{"formula": "RhPt", "sg": "R-3m", "case": "(10-11) surface, 4.7 Å film", "xc": "r²SCAN+SOC", "work function Φ [eV]": 5.41}
{"formula": "TiSnSSe3", "case": "2D slab", "xc": "PBEsol", "remark": "doubtful", "work function Φ [eV]": 5.69}
{"formula": "ordered Sn0.5Ge0.25Si0.25", "sg": "P-3m1, no. 164", "case": "(10-10) slab, H-passivated thin film, t = 14.6 Å", "xc": "PBEsol", "work function Φ [eV]": 4.17}
{"formula": "TiTaSi", "case": "(100) slab, approximately 11 Å thick, indexed in the unit cell of the ordered structure", "xc": "MS0", "work function Φ [eV]": 4.04}
{"formula": "Zr3NbS8", "sg": "R-3m", "case": "sheet, 2 layers", "xc": "r²SCAN", "work function Φ [eV]": 5.48}
{"formula": "Au5Cu2", "sg": "C2/c, no. 15", "case": "(001) slab, film thickness 10.9 Å", "xc": "r²SCAN+SOC", "remark": "doubtful: the cells may differ in a second way, such as a distortion that only some of them made, so their differences needn't come from the stated change", "work function Φ [eV]": 5.01}
{"formula": "Ag9Cu", "sg": "P4/mmm, no. 123", "case": "(101) slab, film thickness 11.3 Å", "xc": "BEEF-vdW", "work function Φ [eV]": 4.38}
{"formula": "WMoGe4", "sg": "P4/mmm", "case": "(110) surface, 4.7 Å film", "xc": "HSE06", "work function Φ [eV]": 4.65}
{"formula": "BaPdIn", "sg": "C2/m", "case": "(010) surface, 4.7 Å film", "xc": "r²SCAN+SOC", "work function Φ [eV]": 3.03}
{"formula": "SrCa2Cu9", "sg": "C2/m", "case": "(100) surface, 12.6 Å film", "xc": "HISS", "work function Φ [eV]": 3.18}
{"formula": "BaNiGa2", "sg": "Cmcm, no. 63", "case": "(001) slab, film thickness 14.1 Å", "xc": "HSE06", "work function Φ [eV]": 3.12}
{"formula": "Bi2AsSe", "sg": "R-3m, no. 166", "case": "(10-10) slab, film thickness 10.6 Å", "xc": "PBEsol", "work function Φ [eV]": 4.20}
{"formula": "AuAg5", "sg": "P4/mmm, no. 123", "case": "(110) slab, film thickness 8.2 Å", "xc": "AM05", "work function Φ [eV]": 4.13}
{"formula": "Ba2LaAu", "sg": "P4mm, no. 99", "case": "(110) slab, film thickness 5.5 Å", "xc": "r²SCAN", "work function Φ [eV]": 2.32}
{"formula": "TaPt3Ni", "sg": "C2/c, no. 15", "case": "(001) slab, film thickness 6.7 Å", "xc": "PBEsol", "work function Φ [eV]": 5.20}
{"formula": "WNi2", "sg": "P6/mmm", "case": "(10-10) surface, 10.5 Å film", "xc": "BEEF-vdW", "work function Φ [eV]": 5.00}
{"formula": "Zr2AlC", "sg": "R-3m, no. 166", "case": "(11-20) slab, film thickness 4.9 Å", "xc": "LDA", "work function Φ [eV]": 3.74}
{"formula": "Co3Pt2NiSi3", "sg": "P3m1, no. 156", "case": "(11-20) slab, film thickness 5.7 Å", "xc": "r²SCAN", "remark": "doubtful", "work function Φ [eV]": 4.76}
{"formula": "WC-type HfS", "sg": "P-6m2", "case": "(11-20) surface, 10.1 Å film", "xc": "HSE06", "work function Φ [eV]": 3.52}
{"formula": "Pt3Ni", "case": "(100) slab, ≈8 Å thick, Ni → Co substitution at the outermost Ni sites", "xc": "r²SCAN", "work function Φ [eV]": 5.36}
{"formula": "Sr2GaSbP", "sg": "P21/m", "case": "(010) surface, 6.6 Å film", "xc": "PBEsol", "work function Φ [eV]": 3.53}
{"formula": "TaNb2W3", "sg": "P4/mmm, no. 123", "case": "(110) slab, film thickness 9.1 Å", "xc": "r²SCAN+SOC", "work function Φ [eV]": 4.72}
{"formula": "Sc3NiAl3Si2", "sg": "P-62m", "case": "(10-10) surface, 11.3 Å film", "xc": "HSE06", "work function Φ [eV]": 3.40}
{"formula": "Sc3Ag2Ga4", "sg": "C2/m", "case": "(110) surface, 11.8 Å film", "xc": "HSE06", "work function Φ [eV]": 3.61}